DFT results

With r²SCAN+rVV10 with HSE06 band edges, we obtain for a missing Nb atom in Nb2SiTe4 [P21/c, #14] (site 4e at 0.35 0.71 0.25, in the growth that favours it most) a formation energy at the VBM for charge state 0 of 1.40 eV, a formation energy at the VBM for charge state -1 of 1.44 eV, a formation energy at the VBM for charge state -2 of 1.93 eV and a formation energy at the VBM for charge state -3 of 2.38 eV. With r²SCAN+rVV10 with HSE06 band edges, we obtain for a La-for-Hg substitution in CuHg2AlTe4 [Pmn21, #31] (in the growth that favours it most) a formation energy at the VBM for charge state +1 of 1.05 eV and a formation energy at the VBM for charge state -1 of 2.62 eV.